barium-doped ZrO2, monoclinic P21/c polymorph, 3.12% cation-site substitution, 1.56% of O sites vacant as compensation, εxx = εyy = +2% referred to the polar phase's (001) plane, this phase's own lowest-energy orientation, one SQS realization, Zr31BaO63 by r²SCAN+rVV10 -> effective coordination of Ba atoms 5.8, average length of bonds to Ba 2.542 Å, effective coordination of Zr atoms 6.6, average length of bonds to Zr 2.137 Å, effective coordination of O atoms 3.3, average length of bonds to O 2.140 Å
Ge, complex of an interstitial oxygen atom and a vacancy, lowest-energy configuration for each charge state by DFT-HSE06 -> ΔEf (q = -1, EF = E_VBM) at a hydrostatic volume change ΔV/V0 = -1.5% -84 meV, ΔEf (q = -1, EF = E_VBM) at a hydrostatic volume change ΔV/V0 = +1.5% 70 meV, formation energy relative to the unstrained crystal at -2% biaxial strain in the (001) plane, most stable orientation, defect charge -1, Fermi energy at the valence band edge -580 meV, formation energy relative to the unstrained crystal at +2% biaxial strain in the (001) plane, most stable orientation, defect charge -1, Fermi energy at the valence band edge -217 meV, E_form(ε = -1%) − E_form(ε = 0), uniaxial σ ∥ [110], q = -1, EF = EV, lowest-energy orientation -212 meV, E_form(ε = +1%) − E_form(ε = 0), uniaxial σ ∥ [110], q = -1, EF = EV, lowest-energy orientation -52 meV